Computed values

We ran r²SCAN+rVV10 on SnMnZnCuSe₄ (space group I4̄) and found that its average vibrational frequency of the copper atoms is 119 cm⁻¹, its average vibrational frequency of the zinc atoms is 137 cm⁻¹, its average vibrational frequency of the manganese atoms is 160 cm⁻¹, its average vibrational frequency of the tin atoms is 110 cm⁻¹ and its average vibrational frequency of the selenium atoms is 137 cm⁻¹. When SrNa₂P₄O₁₂ (space group P4/nbm) (temperature: 600 K) is calculated with r2SCAN meta-GGA, the 3rd-order/2nd-order force ratio in percent for thermal displacements with classical statistics is 19, the percentage of the inverse lifetime of heat-carrying phonons due to four-phonon collisions is 29 and the percentage of lattice thermal conductivity from wave-like tunnelling is 40.